Computed values

LiYS2 (No. 166) by DD-r2SCANH with spin-orbit coupling → DD-r2SCANH minimum direct gap minus fundamental gap 1.14 eV
Sn2PI (No. 166) by r²SCAN → volume 30 Å3/atom
SrPdSb (Pnma) by r2SCAN+rVV10 → ρ 7.14 g/cm3, decomposition energy ΔE_d (compound minus competing phases) 10 meV per atom, atomisation energy per atom 4.05 eV atom⁻¹, Fermi-level density of states 0.51 per eV per atom
LiCa2Ir2 (No. 15) by r²SCAN → volume 20 Å3/atom
allabogdanite (diiron phosphide) (No. 62) by r2SCAN with spin-orbit coupling in second variation → orbital contribution μ_L to the moment of the most magnetic atom in r²SCAN 0.050 μB
CoHfF6 (P312) by r2SCAN+U → bulk modulus 42 GPa
TlBiF6 (Fm-3m) by G0W0 with spin-orbit coupling → computed band gap 3.9 eV
WRe2OsN (No. 186) by r²SCAN → computed band gap 0.0 eV
PrSF (No. 129) by PBE → ρ 5.68 g/cm3, decomposition energy ΔE_d (compound minus competing phases) -37 meV per atom [experimental value: density = 5.97 g/cm³ (tetragonal PbFCl type, X-ray density)]
ZrO2 (P42/nmc) by HSE06 → computed E_g (direct) 5.83 eV, ρ 6.11 g/cm3, decomposition energy ΔE_d (compound minus competing phases) 33 meV per atom [experimental value: density = 6.1 g/cm³ (tetragonal, theoretical density); ZrO2 (tetragonal, P42/nmc): smallest direct gap = 5.87 eV (film, nanostructure, 5 nm layers in Al2O3 nanolaminate, Al2O3 absorption subtracted, optical transmission and reflection)]
Mn2MoO5 (No. 141) by r2SCAN+U → maximum local moment m_max 4.22 μB, magnetic polarization J 0.00 T, energy advantage of parallel spin alignment over the best alternative arrangement -36 meV per magnetic atom
Sc2MnCo2Ni (No. 12) by r²SCAN → volume 14 Å3/atom
Li4Ni3F12 (No. 2) by r2SCAN+U → volume 10 Å3/atom
Pb2PtI6 (No. 2) by HSE06 → computed band gap 2.5 eV
RbYSe2 (No. 194) by r2SCAN+rVV10 → volume 30 Å3/atom
Ar2P2S5 (I-4) by r2SCAN+rVV10 → ρ 1.93 g/cm3, atomisation energy per atom 2.67 eV atom⁻¹
cubic barium zirconium oxide by derived from the RPA on formation and cohesion (on PBEsol's orbitals) → E_form(RPA) normalised by the number of O atoms -5.91 eV
PtOF2 (No. 12) by r2SCAN+D4 (remark: the magnetic order is undecided) → maximum local moment m_max 0.25 μB, magnetic polarization J 0.00 T, abs((N_↑ − N_↓)/(N_↑ + N_↓)) at E_F 0.0 %, energy advantage of parallel spin alignment over the best alternative arrangement -2 meV per magnetic atom
Pb2OF2 (No. 62), gap: HSE06, wavelength: 589, thickness: 500 by PBE with spin-orbit coupling, by independent particles and with the shift to HSE06's gap, at 589 nm → refractive index at 589 nm including spin-orbit coupling (for photon energies below the direct gap) 2.20, birefringence at 589 nm (if below the direct band gap, with SOC) 0.107
MnMo2O4 (No. 227) by r2SCAN+U+rVV10 → computed E_g (direct) 2.70 eV
Tl3W2Br9 (No. 164) by r2SCAN+rVV10 → maximum local moment m_max 1.80 μB, magnetic polarization J 0.00 T, energy advantage of parallel spin alignment over the best alternative arrangement -87.4 meV per magnetic atom
Ba2La2Cu2ZnSiO10 (No. 9) by r²SCAN → ρ 6.25 g/cm3, atomisation energy per atom 5.57 eV atom⁻¹
YFe4Al4Si4 (No. 139) by r²SCAN → magnetic moment 0.0 μB per atom
Na2Fe3Ni9As7 (No. 174) by r²SCAN → volume 14 Å3/atom